ωB97M-V//PBE0-D3(BJ) in PySCF run on gas-phase reaction Ag(dmap) → Ag + dmap, dmap: 1-dimethylamino-2-propoxo (remark: not checked against measurements) finished: reaction enthalpy for bond cleavage at 298 K = 222.9 kJ mol⁻¹
ωB97M-V//PBE0-D3(BJ) run on the gas-phase reaction Pb(NEtMe)4 → Pb(NEtMe)3 + NEtMe (remark: not checked against measurements) finished: reaction enthalpy for bond cleavage at 298 K = 115.1 kJ mol⁻¹, G(products) − G(reactants) at 298 K and 1 bar = 51 kJ mol⁻¹, G(products) − G(reactants) at 500 K and 1 bar = 6 kJ mol⁻¹, G(products) − G(reactants) at 700 K and 1 bar = -39 kJ mol⁻¹
ωB97M-V//PBE0-D3(BJ) run on the gas-phase reaction ZrI3 → ZrI2 + I (remark: not checked against measurements; a ground state's spin is unsure) finished: reaction enthalpy for bond cleavage at 298 K = 344.5 kJ mol⁻¹, G(products) − G(reactants) at 298 K and 1 bar = 304 kJ mol⁻¹, G(products) − G(reactants) at 500 K and 1 bar = 275 kJ mol⁻¹, G(products) − G(reactants) at 700 K and 1 bar = 245 kJ mol⁻¹
r2SCAN-D4//PBE0-D3(BJ) run on the gas-phase reaction InBr3(OH2) → InBr3 + H2O (remark: this method missed its lab check) finished: reaction enthalpy for bond cleavage at 298 K = 73.5 kJ mol⁻¹
CCSD(T)//PBE0-D3(BJ) run on gas-phase reaction GaF2 → GaF + F (remark: not checked against measurements) finished: reaction enthalpy for bond cleavage at 298 K = 270.5 kJ mol⁻¹
ωB97M-V//PBE0-D3(BJ) run on the gas-phase reaction MoCpEt(CO)3 → MoCp(CO)3 + Et finished: reaction enthalpy for bond cleavage at 298 K = 175.1 kJ mol⁻¹, G(products) − G(reactants) at 298 K and 1 bar = 114 kJ mol⁻¹, G(products) − G(reactants) at 500 K and 1 bar = 72 kJ mol⁻¹, G(products) − G(reactants) at 700 K and 1 bar = 31 kJ mol⁻¹
ωB97M(2)//PBE0-D3(BJ) run on gas-phase reaction ZnCl(NMe2) → Zn(NMe2) + Cl finished: reaction enthalpy for bond cleavage at 298 K = 446.9 kJ mol⁻¹
r2SCAN-D4//PBE0-D3(BJ) run on gas-phase reaction Ti(NMe2)2(OiPr)2 → Ti(NMe2)(OiPr)2 + NMe2 (remark: not checked against measurements) finished: reaction enthalpy for bond cleavage at 298 K = 302.1 kJ mol⁻¹
r2SCAN-D4//PBE0-D3(BJ) run on the gas-phase reaction Sr(tfac)2 → Sr(tfac) + tfac, tfac: trifluoroacetylacetonato (remark: not checked against measurements) finished: reaction enthalpy for bond cleavage at 298 K = 502.2 kJ mol⁻¹
ωB97M(2)//PBE0-D3(BJ) run on gas-phase reaction Ti(NMe2)3(iPr-amd) → Ti(NMe2)3 + iPr-amd, iPr-amd: N,N'-diisopropylacetamidinato (remark: not checked against measurements) finished: reaction enthalpy for bond cleavage at 298 K = 399.9 kJ mol⁻¹
CCSD(T)//PBE0-D3(BJ) run on the gas-phase reaction SiF4(OH2) → SiF4 + H2O (remark: not checked against measurements; a ligand is only loosely held) finished: reaction enthalpy for bond cleavage at 298 K = 9.9 kJ mol⁻¹
r2SCAN-D4//PBE0-D3(BJ) run on gas-phase reaction VEt4 → VEt3 + Et finished: reaction enthalpy for bond cleavage at 298 K = 191.4 kJ mol⁻¹
CCSD(T)//PBE0-D3(BJ) run on gas-phase reaction V(SMe)4 → V(SMe)3 + SMe (remark: not checked against measurements) finished: reaction enthalpy for bond cleavage at 298 K = 261.0 kJ mol⁻¹
ωB97M-V//PBE0-D3(BJ) run on the gas-phase reaction ReCp(CO)3 → ReCp(CO)2 + CO (remark: not checked against measurements) finished: reaction enthalpy for bond cleavage at 298 K = 276.7 kJ mol⁻¹, G(products) − G(reactants) at 298 K and 1 bar = 232 kJ mol⁻¹, G(products) − G(reactants) at 500 K and 1 bar = 201 kJ mol⁻¹, G(products) − G(reactants) at 700 K and 1 bar = 170 kJ mol⁻¹
PBE0-D3(BJ) run on gas-phase reaction ZnFCl → ZnCl + F finished: reaction enthalpy for bond cleavage at 298 K = 486.0 kJ mol⁻¹, entropy change of the reaction at 298 K and 1 bar = 134 J/(mol K)
ωB97M(2)//PBE0-D3(BJ) run on gas-phase reaction GeCl3(OAc) → GeCl3 + OAc (remark: not checked against measurements) finished: reaction enthalpy for bond cleavage at 298 K = 378.0 kJ mol⁻¹
r2SCAN-D4//PBE0-D3(BJ) run on the gas-phase reaction LaCp2(SiMe3) → LaCp2 + SiMe3 (remark: not checked against measurements) finished: reaction enthalpy for bond cleavage at 298 K = 202.9 kJ mol⁻¹
PBE0-D3(BJ) run on gas-phase reaction HfF4(C2H4) → HfF4 + C2H4 (remark: not checked against measurements) finished: reaction enthalpy for bond cleavage at 298 K = 29.4 kJ mol⁻¹, entropy change of the reaction at 298 K and 1 bar = 119 J/(mol K)
r2SCAN-D4//PBE0-D3(BJ) run on the gas-phase reaction NiF → Ni + F (remark: a ground state's spin is unsure; the program warned about an electronic state) finished: reaction enthalpy for bond cleavage at 298 K = 425.9 kJ mol⁻¹
ωB97M(2)//PBE0-D3(BJ) run on the gas-phase reaction Zr(CH2tBu)Cl3 → ZrCl3 + CH2tBu (remark: not checked against measurements) finished: reaction enthalpy for bond cleavage at 298 K = 283.5 kJ mol⁻¹
r2SCAN-D4//PBE0-D3(BJ) run on gas-phase reaction GeMe3(NEtMe) → GeMe3 + NEtMe (remark: not checked against measurements) finished: reaction enthalpy for bond cleavage at 298 K = 282.7 kJ mol⁻¹
PBE0-D3(BJ) run on gas-phase reaction Cr(CO)5(NCMe) → Cr(CO)4(NCMe) + CO, NCMe: acetonitrile (remark: this method missed its lab check) finished: reaction enthalpy for bond cleavage at 298 K = 163.4 kJ mol⁻¹, entropy change of the reaction at 298 K and 1 bar = 174 J/(mol K)
ωB97M(2)//PBE0-D3(BJ) run on the gas-phase reaction AsMe2(OEt) → AsMe2 + OEt (remark: not checked against measurements) finished: reaction enthalpy for bond cleavage at 298 K = 307.6 kJ mol⁻¹
ωB97M(2)//PBE0-D3(BJ) run on gas-phase reaction NbBr → Nb + Br (remark: not checked against measurements; spin-orbit coupling is treated only roughly) finished: reaction enthalpy for bond cleavage at 298 K = 379.1 kJ mol⁻¹